Simulation summary

Ti3WO8 (space group #3); CHGNet 0.3.0 (machine-learned potential); average volume per atom: 11.0 A^3/atom
CdHgZn2Sn4Sb8 (space group #5); SOGGA; density of states N(E) averaged over approximately E_F ± 0.4 eV: 0.194 states/eV per atom
IrCoCuAl, (110) film, about 8 Å thick, with Ni for the outermost Al; HSE03; density of states N(E) averaged over approximately E_F ± 0.2 eV: 0.339 states/eV per atom; electron spin polarization in an energy window around E_F: -18.15 %; largest single-site spin moment (m_max): 2.211 μ_B
Tl3Cd2I7 (space group #55), (010) facet, t_film = 7.4 Å; DFT-LDA (remark: doubtful: it includes the strain energy of another functional's geometry); γ_surf: 0.25 J m-2